Calculated properties

formula	space group	system	method	surface energy averaged over both terminations [J m⁻²]	mean tensile surface stress averaged over in-plane directions [N/m]
TbIrIn	P-62m, hexagonal	(0001) surface plane, Ir2In3 termination above Tb3Ir and, on the other side, Tb3Ir termination above Ir2In3	r²SCAN	1.40	0.7
Ni2FePdO6	R3	(0001) surface, ending in Ni over 3 O	r²SCAN	1.04	-1.0
kesterite-type Cu2ZnGeTe4	-	(001) surface plane, half a plane of CuZn termination above 2 Te	r2SCAN+rVV10	0.69	0.4
LaMnCuGe2	I-4m2, tetragonal	(101) surface plane, half a plane of La termination above Mn and, on the other side, half a plane of La termination above Cu	r²SCAN	1.39	0.8
MnCoRhGa	F-43m, cubic	(111) surface plane, Mn termination above Rh and, on the other side, Co termination above Ga	r²SCAN	2.05	1.5
Zn2V3O8	P1, triclinic	(110) surface plane, Zn termination above 2 O, V, 2 O, Zn and V2O3 and, on the other side, O termination above V2O3	r2SCAN+U	0.94	1.2
C15b Laves phase CaMgNi4	-	(111) surface plane, half a plane of Ni termination above Ca and, on the other side, half a plane of Ni termination above Mg	r²SCAN	1.51	2.3
InAl2Sb3	Cc, monoclinic	(021) surface plane, Sb termination above Al and, on the other side, In termination above Sb	r2SCAN+rVV10	0.77	0.4
Ti2PdC	P6_3/mmc, hexagonal	(10-11) surface plane, Ti termination above C and, on the other side, Pd termination above Ti and C	r²SCAN	2.06	1.1
MgNbPd6	P4/mmm, tetragonal	(101) surface plane, 2 Pd termination above NbPd and, on the other side, MgPd termination above 2 Pd	r²SCAN	1.96	1.6
Sr2PdZn3Ga4	P-4m2, tetragonal	(001) surface plane, Sr termination above Ga and, on the other side, Zn termination above 2 Ga	r²SCAN	1.05	0.0
VMoC	P3m1, trigonal	(10-10) surface plane, Mo termination above C and, on the other side, V termination above C	r²SCAN	3.41	2.5
Mo3Ir	Pm-3n	(110) surface, ending in Mo over Ir and, on the other side, ending in Mo over Mo and Ir	r²SCAN	3.10	0.8
Ba3Bi4O12	Im-3m	(110) surface, ending in half a plane of O over O and, on the other side, ending in half a plane of O over BaBi2O2	r²SCAN	1.02	0.5
CaScMg6	P-6m2	(10-10) surface, ending in 2 Mg over CaMg and, on the other side, ending in 2 Mg over Mg	r²SCAN	0.77	0.0
half-Heusler MgAuSn	F-43m	(100) surface, ending in Au over MgSn and, on the other side, ending in MgSn over Au	r²SCAN	1.08	0.2